Computed values

crystal; theory; remark; adatom adsorption energy, E_ads = E(slab+atom) − E(slab) − E(atom) [eV]
isolated Co adatom on Cu(100) under 1.5% biaxial compressive strain; DFT-PBEsol; the same calculation in r2SCAN+rVV10 missed its lab check on metal adatoms; -3.692